First-principles data

When a surface Si atom (bonded to 4 Ni and Si, and to As of the adsorbate; 0.1 Å above the adsorbate-free surface's top heavy atom) beside reacted AsH3 (split into AsH (on Ni and Si) and 2 × H (on Si)) on bare NiSi (010) substrate (Pnma axes, b < a, c) (at a coverage of 0.89/nm²) is calculated with r2SCAN+rVV10 (remark: the thin slab distorts; the surface is metastable, as it has a lower form; other products may be lower), the shortest Si–Ni bond is 2.26 Å, the largest bonded Si–Ni distance is 2.42 Å, the r(Si-Si) is 2.53 Å and the interatomic distance of the Si-As bond (substrate to adsorbate) is 2.40 Å.